Simulation summary

Task: estimate the rev-vdW-DF2 result for SiH2Cl2 on (131)-oriented C54 TiSi2 with a mixed Si/Ti terminating layer (crystal axes chosen so that a < b < c) (remark: some starts fell apart, so it may be short-lived).
Answer: shortest bond from adsorbate Si to surface Ti 2.51 Å, shortest bond from adsorbate H to surface Ti 1.84 Å, shortest bond from adsorbate Cl to surface Ti 2.33 Å, longest Cl-Si bond length within the adsorbate 2.49 Å and longest Si-H bond length within the adsorbate 1.74 Å